Calculated properties

Q: What does r2SCAN give for L10 IrMn (uniaxial strain ε = +0.75% along [001])?
A: The density of states within about 0.4 eV of the Fermi energy is 1.118 states/eV per atom, the maximum zone-centre vibrational frequency of the computational cell is 244.9 1/cm, the highest spin moment of any atom is 3.450 μB, the strain-induced change in total energy is 0.470 meV per atom and the tension-positive uniaxial stress is 1.144 GPa.